Calculated properties

MS-PBEl gives Ag replacing Bi in Au-Cu-Bi compound Au5CuBi in P4/mmm, no. 123 (1/4 substitution) (remark: doubtful: it includes the strain energy of another functional's geometry) a substitution energy of 0.23 eV.